freestanding Hf₀.₅Zr₀.₅O₂ membrane with (100) faces and 6 cation layers, derived from the polar oIII polymorph (Pca2_1), polar axis c, Hf and Zr in alternate planes, 1×2 cell, bare, doped with 2 Lu for Hf and 1 O vacancy per 51 Å² cell, dopants in the second cation layer at the face with the lower vacuum level before doping
functional: one-shot HSE06 on r2SCAN+rVV10 orbitals and geometries
remark: not checked against measurements; the doped film is only metastable
ΔE_sol for host + bixbyite Lu₂O₃ → Lu-doped host + monoclinic HfO₂: 0.383 eV per Lu

unsupported w-AlN(101̄0) film (P6_3mc, 6 cation layers), 3×2 cell, bare, doped with 1 Lu for Al per 92 Å² cell, dopants in the outermost cation layer
functional: PBEsol on r2SCAN+rVV10 geometries
remark: not checked against measurements
solution energy (taking up rock-salt LuN and giving off wurtzite AlN): 0.098 eV per Lu
doping-induced shift of the dopant-side vacuum level relative to the far-side vacuum level: -0.69 eV

substrate-free (0001) slab of 6 cation planes cut from hexagonal La₂O₃ (space group P-3m1), indexed on a 3.9 × 3.9 × 6.1 Å cell, 2×2 cell, bare, doped with 1 Lu for La per 53 Å² cell, dopants in the outermost cation layer
functional: LDA on r2SCAN+rVV10 geometries
remark: not checked against measurements
solution energy (taking up bixbyite Lu2O3 and giving off hexagonal La2O3): 1.140 eV per Lu
doping-induced shift of the dopant-side vacuum level relative to the far-side vacuum level: -0.18 eV